Simulation summary

Ag4C4N4Te3S [Pm, monoclinic], (001) plane strained biaxially by +4.5% / GW (G₀W₀@HSE06) (remark: doubtful) / extinction coefficient κ (λ = 589 nm): 0.000
Li4CdN2 [C2/m], -2.4% biaxial strain in the (0001) plane / DFT (PBEsol) (remark: doubtful) / extinction coefficient κ (λ = 589 nm): 0.735
SrCu2GeS4 [P3221, trigonal] / DFT (r2SCAN) (remark: doubtful: two programs disagree under PBEsol) / extinction coefficient κ (λ = 589 nm): 0.323
CuCd2GaS4 [Pmn21] / DFT (PBEsol) (remark: doubtful) / extinction coefficient κ (λ = 589 nm): 0.293
In5GaP3Sb3 [Pmm2, orthorhombic], lattice fixed to that of In5GaAs3Sb3 / DFT (r2SCAN) (remark: doubtful) / extinction coefficient κ (λ = 589 nm): 1.119
Hf6CrSn2 [P-62m, hexagonal], (10-10) plane strained biaxially by +3.6% / DFT (PBEsol) (remark: doubtful: two programs disagree under PBEsol) / extinction coefficient κ (λ = 589 nm): 2.931
HfZrSnS3Se3 [Cm] / rev-vdW-DF2 (remark: doubtful) / extinction coefficient κ (λ = 589 nm): 1.710
BaYCuNiO5 [P4mm, tetragonal] / DFT (PBEsol) (remark: doubtful: two programs disagree under PBEsol) / extinction coefficient κ (λ = 589 nm): 1.975
In4Al2Sb3As3 [P-4m2, tetragonal], (001) plane strained biaxially by +1.2% / TASK (remark: doubtful) / extinction coefficient κ (λ = 589 nm): 0.408
Pb3CdSe4 [Amm2, orthorhombic], 2 GPa / M08-SO (remark: doubtful) / extinction coefficient κ (λ = 589 nm): 0.000
TaW2B4 [Immm, orthorhombic] / DFT (r2SCAN) (remark: doubtful: two programs disagree under PBEsol) / extinction coefficient κ (λ = 589 nm): 4.594 / extinction coefficient κ (λ = 193 nm): 2.280
MoS2 (moly disulfide) [P-6m2, hexagonal] / TASK (remark: doubtful) / extinction coefficient κ (λ = 589 nm): 0.565
TaP (tantalum monophosphide) [I41md, tetragonal], (100) plane strained biaxially by -3% / DFT (PBEsol) (remark: doubtful: two programs disagree under PBEsol) / extinction coefficient κ (λ = 589 nm): 2.784
Zn8SeTe7 [Pmm2, orthorhombic] / BEEF-vdW (remark: doubtful) / extinction coefficient κ (λ = 589 nm): 0.249 / extinction coefficient κ (λ = 193 nm): 2.499
CoFeBi2O8 [Cmmm, orthorhombic] / DFT (PBEsol) (remark: doubtful: two programs disagree under PBEsol) / extinction coefficient κ (λ = 589 nm): 2.293
Ti6ScInN2 [P4/mmm, tetragonal] / DFT (r2SCAN) (remark: doubtful: two programs disagree under PBEsol) / extinction coefficient κ (λ = 589 nm): 2.608